First-principles data

| Formula | Space group | Method | Distance to the next valence band [eV] |
|---|---|---|---|
| C₁₄H₁₆N₂S | #2 | r2SCAN+rVV10 | 0.15 |
| Ga₂ZrCl₆ | #14 | r2SCAN+rVV10 | 0.00 |
| Cs₂PrNdS₄ | #10 | r2SCAN+rVV10 | 0.00 |
| CsYSnCl₆ | #149 | r2SCAN+rVV10 | 1.54 |
| Rb₃NaHg₂H₈ | #164 | r2SCAN meta-GGA | 0.02 |
| RbKAl₂Cl₈ | #148 | r2SCAN+rVV10 | 0.00 |
| Rb₂Zn₃Se₄ | #72 | r2SCAN+rVV10 | 0.00 |
| YSc₂In₃Se₆ | #12 | r2SCAN+rVV10 | 1.55 |
| Ra3In2O6 | I4/mmm | r2SCAN meta-GGA | 0.00 |
| C18H14BrN3O2S | P-1 | r2SCAN+rVV10 | 0.00 |
| LaTiO₂N | #4 | r2SCAN meta-GGA | 0.25 |
| K3SbSe3 | P213 | r2SCAN+rVV10 | 0.00 |
| Cs₂RbGaBr₄ | #74 | r2SCAN+rVV10 | 0.02 |
| In₄Sb₂S₉ | #165 | r2SCAN meta-GGA | 0.08 |
| RbBSe3 | P21/c | r2SCAN+rVV10 | 0.17 |
| orthorhombic LaYO3 | Pnma | r2SCAN meta-GGA | 0.00 |